crystal	symmetry	system	method	remark	result
NiSi	Pnma	MnP-type structure, axes b < a < c, in tension along [100], other stresses relaxed	RPBE	not well converged with the k-mesh, so an early peak may not be real	tensile Cauchy stress σ at a strain of 3.4% 2.83 GPa; tensile Cauchy stress σ at a strain of 3.8% 2.87 GPa; tensile Cauchy stress σ at a strain of 5% 3.74 GPa; tensile Cauchy stress σ at a strain of 7.5% 4.98 GPa
Ge	Fd-3m	in uniaxial strain normal to (110), lateral lattice held	RPBE	-	tensile Cauchy stress σ at a strain of 18% 11.3 GPa; tensile Cauchy stress σ at a strain of 21% 11.7 GPa; tensile Cauchy stress σ at a strain of 24% 11.9 GPa; tensile Cauchy stress σ at a strain of 27% 11.8 GPa; tensile Cauchy stress σ at a strain of 30% 11.4 GPa
TiN	Fm-3m	under a constant hydrostatic tension of 2 GPa, in tension along [111], other stresses relaxed, stress and strain counted from the hydrostatic state	GGA-PBEsol	past the first instability in r2SCAN	tensile Cauchy stress σ at a strain of 30% 95.6 GPa; tensile Cauchy stress σ at a strain of 32.5% 99.5 GPa; tensile Cauchy stress σ at a strain of 35% 102.5 GPa; tensile Cauchy stress σ at a strain of 37.5% 104.9 GPa; tensile Cauchy stress σ at a strain of 40% 106.4 GPa; tensile Cauchy stress σ at a strain of 42.5% 106.9 GPa
Ir	Fm-3m	under a constant hydrostatic pressure of 8 GPa, in tension along [111], other stresses relaxed, stress and strain counted from the hydrostatic state	r²SCAN	-	tensile Cauchy stress σ at a strain of 1% 7.05 GPa; tensile Cauchy stress σ at a strain of 2.5% 16.6 GPa; tensile Cauchy stress σ at a strain of 5% 30.2 GPa; tensile Cauchy stress σ at a strain of 7.5% 41.1 GPa
Ga2O3	C2/m	β-gallia-type structure, axes b < c < a, β = 104°, in tension along [100], other stresses relaxed	r²SCAN	-	tensile Cauchy stress σ at a strain of 11.2% 11.7 GPa; tensile Cauchy stress σ at a strain of 12.5% 10.5 GPa
GaP	F-43m	in tension along [111], other stresses relaxed	GGA-PBEsol	-	tensile Cauchy stress σ at a strain of 1% 1.56 GPa; tensile Cauchy stress σ at a strain of 2.5% 3.89 GPa; tensile Cauchy stress σ at a strain of 5% 7.44 GPa; tensile Cauchy stress σ at a strain of 7.5% 10.6 GPa; tensile Cauchy stress σ at a strain of 10% 13.2 GPa; tensile Cauchy stress σ at a strain of 12.5% 15.0 GPa
NiAl	Pm-3m	under a constant hydrostatic pressure of 4 GPa, in tension along [100], other stresses relaxed, stress and strain counted from the hydrostatic state	RPBE	-	tensile Cauchy stress σ at a strain of 15% 8.32 GPa; tensile Cauchy stress σ at a strain of 17.5% 9.51 GPa; tensile Cauchy stress σ at a strain of 20% 10.6 GPa; tensile Cauchy stress σ at a strain of 22.5% 11.8 GPa; tensile Cauchy stress σ at a strain of 25% 13.5 GPa; tensile Cauchy stress σ at a strain of 27.5% 15.6 GPa
Al2O3	R-3c	corundum-type structure, in uniaxial strain normal to (10-10), lateral lattice held	r²SCAN	-	tensile Cauchy stress σ at a strain of 1.2% 5.78 GPa; tensile Cauchy stress σ at a strain of 3% 13.7 GPa; tensile Cauchy stress σ at a strain of 6% 24.8 GPa; tensile Cauchy stress σ at a strain of 9% 33.4 GPa; tensile Cauchy stress σ at a strain of 12% 38.0 GPa; tensile Cauchy stress σ at a strain of 13.4% 38.5 GPa
InP	F-43m	under a constant hydrostatic pressure of 4 GPa, in tension along [100], other stresses relaxed, stress and strain counted from the hydrostatic state	GGA-PBEsol	-	tensile Cauchy stress σ at a strain of 1% 0.57 GPa; tensile Cauchy stress σ at a strain of 2.5% 1.48 GPa; tensile Cauchy stress σ at a strain of 5% 3.15 GPa; tensile Cauchy stress σ at a strain of 7.5% 4.99 GPa; tensile Cauchy stress σ at a strain of 10% 6.96 GPa; tensile Cauchy stress σ at a strain of 12.5% 9.02 GPa
GaAs	F-43m	in tension along [111], other stresses relaxed	r²SCAN	-	tensile Cauchy stress σ at a strain of 15% 13.1 GPa; tensile Cauchy stress σ at a strain of 17.5% 12.9 GPa
Mo	Im-3m	in tension along [210], other stresses relaxed	GGA-PBEsol	-	tensile Cauchy stress σ at a strain of 1% 3.31 GPa; tensile Cauchy stress σ at a strain of 2.5% 8.00 GPa; tensile Cauchy stress σ at a strain of 5% 15.1 GPa; tensile Cauchy stress σ at a strain of 7.5% 20.8 GPa; tensile Cauchy stress σ at a strain of 10% 24.8 GPa; tensile Cauchy stress σ at a strain of 11.2% 25.9 GPa
Al	Fm-3m	under a constant hydrostatic pressure of 8 GPa, in tension along [100], other stresses relaxed, stress and strain counted from the hydrostatic state	r²SCAN	past the first instability in r2SCAN	tensile Cauchy stress σ at a strain of 32.5% 23.1 GPa; tensile Cauchy stress σ at a strain of 35% 23.3 GPa; tensile Cauchy stress σ at a strain of 37.5% 23.3 GPa; tensile Cauchy stress σ at a strain of 40% 23.1 GPa; tensile Cauchy stress σ at a strain of 42.5% 22.7 GPa
Cu	Fm-3m	under a constant hydrostatic pressure of 4 GPa, in tension along [100], other stresses relaxed, stress and strain counted from the hydrostatic state	r²SCAN	-	tensile Cauchy stress σ at a strain of 1% 0.94 GPa; tensile Cauchy stress σ at a strain of 2.5% 2.48 GPa; tensile Cauchy stress σ at a strain of 5% 5.35 GPa; tensile Cauchy stress σ at a strain of 7.5% 8.38 GPa
TaN	P-6m2	WC-type structure, in tension along [10-11], other stresses relaxed	GGA-PBEsol	-	tensile Cauchy stress σ at a strain of 12.5% 38.5 GPa; tensile Cauchy stress σ at a strain of 13.8% 37.0 GPa; tensile Cauchy stress σ at a strain of 15% 35.6 GPa
W	Im-3m	under a constant hydrostatic pressure of 4 GPa, in tension along [100], other stresses relaxed, stress and strain counted from the hydrostatic state	r²SCAN	-	tensile Cauchy stress σ at a strain of 15% 33.6 GPa; tensile Cauchy stress σ at a strain of 17.5% 33.1 GPa; tensile Cauchy stress σ at a strain of 20% 30.5 GPa
Si	Fd-3m	ordered alloy formed by replacing 1 out of every 16 Si atoms with Be, neutral Si15Be cell of symmetry F-43m, in tension along [111], other stresses relaxed	GGA-PBEsol	-	tensile Cauchy stress σ at a strain of 1% 1.27 GPa; tensile Cauchy stress σ at a strain of 2.5% 2.92 GPa; tensile Cauchy stress σ at a strain of 5% 5.55 GPa; tensile Cauchy stress σ at a strain of 7.5% 8.77 GPa; tensile Cauchy stress σ at a strain of 10% 12.2 GPa; tensile Cauchy stress σ at a strain of 12.5% 15.2 GPa
BaTiO3	P4mm	tetragonal perovskite structure, in tension along [110], other stresses relaxed	RPBE	in r2SCAN the structure is unstable, or nearly so, even before it's strained	tensile Cauchy stress σ at a strain of 15% 24.6 GPa; tensile Cauchy stress σ at a strain of 17.5% 27.6 GPa; tensile Cauchy stress σ at a strain of 20% 30.2 GPa; tensile Cauchy stress σ at a strain of 22.5% 32.5 GPa; tensile Cauchy stress σ at a strain of 25% 34.6 GPa; tensile Cauchy stress σ at a strain of 27.5% 36.3 GPa
CoSi2	Fm-3m	fluorite-type structure, in uniaxial strain normal to (100), lateral lattice held	r²SCAN	run without spin, though a magnetic state lies lower at the highest stress	tensile Cauchy stress σ at a strain of 18% 27.0 GPa; tensile Cauchy stress σ at a strain of 21% 28.9 GPa; tensile Cauchy stress σ at a strain of 24% 30.5 GPa
GaN	P63mc	ordered alloy formed by replacing 1 out of every 6 Ga atoms with Al, wurtzite structure, neutral Ga5AlN6 cell of symmetry P31m, in tension along [0001], other stresses relaxed	GGA-PBEsol	-	tensile Cauchy stress σ at a strain of 14% 34.7 GPa; tensile Cauchy stress σ at a strain of 14.6% 34.7 GPa; tensile Cauchy stress σ at a strain of 15% 34.3 GPa; tensile Cauchy stress σ at a strain of 15.6% 34.0 GPa; tensile Cauchy stress σ at a strain of 16.2% 33.3 GPa; tensile Cauchy stress σ at a strain of 17.5% 27.9 GPa
Rh	Fm-3m	under a constant hydrostatic tension of 2 GPa, in tension along [111], other stresses relaxed, stress and strain counted from the hydrostatic state	GGA-PBEsol	past the first instability in r2SCAN	tensile Cauchy stress σ at a strain of 10% 33.4 GPa; tensile Cauchy stress σ at a strain of 12.5% 37.0 GPa; tensile Cauchy stress σ at a strain of 15% 39.3 GPa; tensile Cauchy stress σ at a strain of 17.5% 40.7 GPa; tensile Cauchy stress σ at a strain of 20% 41.3 GPa; tensile Cauchy stress σ at a strain of 22.5% 41.1 GPa
SiO2	P3121	α-quartz structure, in tension along [10-1-1], other stresses relaxed	GGA-PBEsol	the indices depend on the axes' setting, which may be turned 180° about c from the usual one	tensile Cauchy stress σ at a strain of 1% 1.11 GPa; tensile Cauchy stress σ at a strain of 2.5% 2.72 GPa; tensile Cauchy stress σ at a strain of 3.1% 3.32 GPa; tensile Cauchy stress σ at a strain of 3.8% 3.65 GPa; tensile Cauchy stress σ at a strain of 4.1% 3.83 GPa; tensile Cauchy stress σ at a strain of 4.4% 3.71 GPa
Ta	Im-3m	in tension along [221], other stresses relaxed	RPBE	-	tensile Cauchy stress σ at a strain of 1% 1.80 GPa; tensile Cauchy stress σ at a strain of 2.5% 4.52 GPa; tensile Cauchy stress σ at a strain of 5% 8.44 GPa; tensile Cauchy stress σ at a strain of 7.5% 10.9 GPa; tensile Cauchy stress σ at a strain of 10% 12.4 GPa; tensile Cauchy stress σ at a strain of 12.5% 14.7 GPa
Nb	Im-3m	in tension along [110], other stresses relaxed	r²SCAN	the structure may change to another form before the highest stress; past the first instability in r2SCAN	tensile Cauchy stress σ at a strain of 15% 15.3 GPa; tensile Cauchy stress σ at a strain of 17.5% 18.4 GPa; tensile Cauchy stress σ at a strain of 20% 21.2 GPa; tensile Cauchy stress σ at a strain of 22.5% 23.4 GPa; tensile Cauchy stress σ at a strain of 25% 25.0 GPa; tensile Cauchy stress σ at a strain of 27.5% 26.4 GPa
C	Fd-3m	in tension along [111], other stresses relaxed	GGA-PBEsol	-	tensile Cauchy stress σ at a strain of 13.2% 88.5 GPa; tensile Cauchy stress σ at a strain of 13.8% 88.6 GPa; tensile Cauchy stress σ at a strain of 14.4% 87.8 GPa; tensile Cauchy stress σ at a strain of 15% 84.0 GPa